First-principles data

Compound & System & Method & Remark & Result \\
\hline
amorphous TiO2 & F on O's site & DFT-HSE06 & this method failed its lab check; a learned potential made the glass; the carrier often lies away from the defect & standard deviation over sites of the transition level above valence band (0/-1) 0.16 eV; standard deviation over sites of the transition level above valence band (+1/-1) 0.10 eV \\
amorphous Al3O3N & F on O's site & DFT-HSE06 & this method failed its lab check in oxides; a learned potential made the glass; often metastable & standard deviation over sites of the transition level above valence band (+1/0) 0.54 eV \\